PBEsol predicts that a free-standing (111) nanofilm (thickness 1.13 nm) of cubic platinum [#225] (slab of 5 atomic layers, ordered Cl adlayer (7.5 atoms/nm²) on the top surface, 300 K, transport along [10-1]) (remark: not checked against measurements; the adsorbed atoms are so close that they probably repel and overlap) has a Sharvin conductance per unit width with E_F shifted by -0.2 eV of 21.8 G₀/nm, a Sharvin conductance per unit width with E_F shifted by -0.1 eV of 22.3 G₀/nm, a Sharvin conductance per unit width with E_F shifted by +0.1 eV of 17.6 G₀/nm and a Sharvin conductance per unit width with E_F shifted by +0.2 eV of 15.1 G₀/nm. r2SCAN gives a free-standing (111) nanofilm (thickness 0.87 nm) of orthorhombic titanium disilicide [#70] (cell setting a shortest and c longest, 14 layers thick, Si termination top and bottom with the cut 0.28 Å above the next Si layer, ordered adsorbed Cl at 4.4 nm⁻² on the top side only, 300 K, current flowing along [1-10]) (remark: not checked against measurements) a ballistic electrical conductance per unit transverse length of 4.30 G₀/nm, a ballistic conductance per unit cross-sectional area of 0.384 ×10¹⁵ S/m², a specific ballistic conductance (G/A) divided by its bulk value of 0.617 and a fraction of bulk conductivity at the same constant scattering time of 0.326. r2SCAN predicts that a free-standing (112) nanofilm (thickness 0.68 nm) of tetragonal niobium arsenide [#109] (6 atomic planes, asymmetric terminations, Nb-terminated upper surface with an ordered array of 3.2 O adatoms per nm², 300 K, current parallel to [1-10]) (remark: not checked against measurements; magnetic here, unlike the bulk, perhaps spuriously; functionals differ widely on its moments; very sensitive to the Fermi level) has a ballistic electrical conductance per unit transverse length of 0.298 G₀/nm, a ballistic conductance per unit cross-sectional area of 0.0340 ×10¹⁵ S/m², a specific ballistic conductance (G/A) divided by its bulk value of 0.605, a fraction of bulk conductivity at the same constant scattering time of 0.211 and a ratio of majority-spin to total ballistic conductance of 88 %. PBEsol on rescaled r2SCAN geometries gives a free-standing (111) nanofilm (thickness 0.43 nm) of cubic OsAl [#221] (5-atomic-layer slab, Al termination on both surfaces, 300 K, current ∥ [10-1]) (remark: not checked against measurements; functionals differ widely on its moments) a ballistic electrical conductance per unit transverse length of 5.88 G₀/nm, a ballistic conductance per unit cross-sectional area of 1.05 ×10¹⁵ S/m², a specific ballistic conductance (G/A) divided by its bulk value of 0.769 and a fraction of bulk conductivity at the same constant scattering time of 0.472. PBEsol + non-self-consistent spin-orbit coupling on rescaled r2SCAN geometries gives a free-standing (10-10) nanofilm (thickness 3.11 nm) of hexagonal rhenium [#194] (26 atomic layers, both surfaces Re-terminated and cleaved 0.80 Å above the next layer, T = 300 K, transport along [1-210]) (remark: not checked against measurements) a ballistic electrical conductance per unit transverse length of 33.6 G₀/nm, a ballistic conductance per unit cross-sectional area of 0.841 ×10¹⁵ S/m², a specific ballistic conductance (G/A) divided by its bulk value of 0.865 and a fraction of bulk conductivity at the same constant scattering time of 0.695. PBEsol on rescaled r2SCAN geometries predicts that a free-standing 0.76 nm thick (111) film of CoSi [P213] (12 atomic layers, unlike faces with the top one Co-terminated and cut 0.71 Å above the next Si layer, with 3 O atoms/nm² adsorbed in an ordered layer on the top face, 300 K, current along [1-21]) (remark: not checked against measurements; functionals differ widely on its moments; another spin state competes) has a Sharvin conductance per unit width with E_F shifted by -0.2 eV of 2.71 G₀/nm, a Sharvin conductance per unit width with E_F shifted by -0.1 eV of 3.14 G₀/nm, a Sharvin conductance per unit width with E_F shifted by +0.1 eV of 2.40 G₀/nm and a Sharvin conductance per unit width with E_F shifted by +0.2 eV of 2.41 G₀/nm. PBEsol + non-self-consistent spin-orbit coupling on rescaled r2SCAN geometries gives a free-standing 3.08 nm thick (001) film of Pt2Si [I4/mmm] (21 atomic layers, both faces Si-terminated, 300 K, current along [110]) (remark: not checked against measurements) a ballistic electrical conductance per unit transverse length of 13.5 G₀/nm, a ballistic conductance per unit cross-sectional area of 0.341 ×10¹⁵ S/m², a specific ballistic conductance (G/A) divided by its bulk value of 0.662 and a fraction of bulk conductivity at the same constant scattering time of 0.477. PBEsol + non-self-consistent spin-orbit coupling on rescaled r2SCAN geometries gives a free-standing (110) nanofilm (thickness 2.29 nm) of cubic platinum dialuminide [#225] (11 atomic layers thick, [001] transport direction, T = 300 K) (remark: not checked against measurements) a Sharvin conductance per unit width with E_F shifted by -0.2 eV of 18.1 G₀/nm, a Sharvin conductance per unit width with E_F shifted by -0.1 eV of 18.4 G₀/nm, a Sharvin conductance per unit width with E_F shifted by +0.1 eV of 17.1 G₀/nm and a Sharvin conductance per unit width with E_F shifted by +0.2 eV of 15.9 G₀/nm. PBEsol + non-self-consistent spin-orbit coupling on rescaled r2SCAN geometries gives a free-standing (112) nanofilm (thickness 1.09 nm) of tetragonal niobium phosphide [#109] (10 atomic planes, asymmetric terminations, Nb-terminated upper surface with an ordered array of 3.4 H adatoms per nm², 300 K, current parallel to [1-10]) (remark: not checked against measurements; functionals differ widely on its moments) a ballistic electrical conductance per unit transverse length of 3.01 G₀/nm, a ballistic conductance per unit cross-sectional area of 0.215 ×10¹⁵ S/m², a specific ballistic conductance (G/A) divided by its bulk value of 3.33, a fraction of bulk conductivity at the same constant scattering time of 1.46 and a G_bal/G_bal,clean along the same crystal direction of 0.816. RPBE on rescaled r2SCAN geometries predicts that a free-standing (100) nanofilm (thickness 0.64 nm) of tetragonal ditungsten nitride [#141] (3 atomic layers thick, [010] transport direction, T = 300 K) (remark: not checked against measurements) has a Sharvin conductance per unit width with E_F shifted by -0.2 eV of 4.93 G₀/nm, a Sharvin conductance per unit width with E_F shifted by -0.1 eV of 5.62 G₀/nm, a Sharvin conductance per unit width with E_F shifted by +0.1 eV of 5.13 G₀/nm and a Sharvin conductance per unit width with E_F shifted by +0.2 eV of 5.89 G₀/nm. PBEsol + non-self-consistent spin-orbit coupling on rescaled r2SCAN geometries predicts that a free-standing 0.88 nm thick (110) film of Os2Al3 [I4/mmm] (4 atomic layers, 300 K, current along [1-1-1]) (remark: not checked against measurements) has a Sharvin conductance per unit width with E_F shifted by -0.2 eV of 4.70 G₀/nm, a Sharvin conductance per unit width with E_F shifted by -0.1 eV of 5.07 G₀/nm, a Sharvin conductance per unit width with E_F shifted by +0.1 eV of 3.47 G₀/nm and a Sharvin conductance per unit width with E_F shifted by +0.2 eV of 2.94 G₀/nm. RPBE on rescaled r2SCAN geometries predicts that a free-standing (100) nanofilm (thickness 1.07 nm) of cubic Al2Sc [#227] (11 atomic layers, Al-terminated on both faces, 300 K, current along the more conductive in-plane <110> axis) (remark: not checked against measurements) has a ballistic electrical conductance per unit transverse length of 5.09 G₀/nm, a ballistic conductance per unit cross-sectional area of 0.364 ×10¹⁵ S/m², a specific ballistic conductance (G/A) divided by its bulk value of 0.683 and a fraction of bulk conductivity at the same constant scattering time of 0.419.